First-principles data

Calculations on the protolytic elimination of HF from WF$_{6}$ + CH$_{3}$SH to form W(CH$_{3}$S)F$_{5}$ in the gas phase with ωB97X-D3(BJ) yield a singlet TS entropy relative to isolated reactants (T = 298 K, p = 1 bar) of -162.4 J/(mol K) and a change in zero-point energy on going from the free reactants to the singlet transition state of 1.0 kJ/mol.